First-principles data

compound & symmetry & system & functional & remark & result \\
\hline
nickel monosilicide (NiSi) & Pnma, No. 62 & random vacancies on the Ni sublattice, 3.1 defects per 100 lattice sites, i.e. 6% of the Ni sublattice, static lattice, directionally averaged & r2SCAN + Kubo-Greenwood on PBEsol geometries & not checked against measurements & residual resistivity 31.0 μΩ cm; residual resistivity per defect concentration 9.9 μΩ cm per % of sites \\
Al$_{3}$Ru$_{2}$ & I4/mmm, No. 139 & antisite mixing between the sublattices, long-range order parameter S = 0.75, with 1 fully ordered and 0 fully disordered, static lattice, directionally averaged & LDA + Kubo-Greenwood on PBEsol geometries & not checked against measurements; the true value may be far higher, owing to localization; run without spin, though such a defect may be magnetic & residual resistivity 282 μΩ cm \\
LiAl & Fd-3m & antisite disorder, long-range order parameter 0.75, where 1 is ordered and 0 random, atoms at rest, averaged over directions & PBEsol + Kubo-Greenwood & not checked against measurements & residual resistivity 92.3 μΩ cm \\
metallic rhodium (Rh) & Fm$\bar{3}$m, No. 225 & randomly distributed H interstitials, c = 12.0/100 per lattice site, no phonons, direction-averaged & PBEsol + Kubo-Greenwood & not checked against measurements; the extrapolation to zero broadening is over 20% unsure; may be somewhat high, as the method gives the perfect crystal a resistivity too & residual resistivity 2.2 μΩ cm; residual resistivity per defect concentration 0.18 μΩ cm per % of sites \\